| compound | symmetry | case | observed | method | remark | result |
|---|---|---|---|---|---|---|
| CaRuNiSi₂ | I-4m2, No. 119 | (100) face, 5.9 Å thick film | - | BLYP | - | density of states N(E) averaged over approximately EF ± 0.2 eV 0.650 states/eV per atom |
| MoMnCo2 | P4/mmm | Mg substituting for Mn, 1 in 8 | - | r2SCAN | doubtful | density of states N(E) averaged over approximately EF ± 0.4 eV 0.715 states/eV per atom; spin polarization P close to the Fermi level -1.64 %; net spin magnetic moment per cell 6.271 μB; maximum local spin moment 3.368 μB |
| Cd₂Hg₂Zn₃Te₇ | Cm, No. 8 | arsenic-on-tellurium substitution (As_{Te}) (site 2 of 7), substituted fraction x = 1/21 | - | HSE06 | doubtful | theoretical max. energy gap near EF 0.942 eV |
| LiSrP | P4/nmm, No. 129 | neutral lithium vacancy (V_{Li}), 24-site supercell | - | MS-PBEl | - | theoretical max. energy gap near EF 1.389 eV; theoretical energy separation between the highest filled and lowest empty states 0.000 eV |
| HfTiS₂Se₂ | Pm, No. 6 | freestanding sheet, number of layers: 2 | - | HSE06+D3 | - | theoretical energy gap 0.60 eV |
| rock-salt InAs | Fm-3m | - | bulk modulus 40.6 GPa (6-coordinate, high-pressure phase) | r2SCAN | - | bulk modulus B 73 GPa |
| NiGaSn₂O₆ | R3, No. 146 | - | - | PBEsol | - | magnetization M 0.15 μ_B/atom |
| W₂S₃Te | P2/m, No. 10 | freestanding sheet, 1 ML | - | HSE06+D3 | doubtful | ionisation energy 5.21 eV |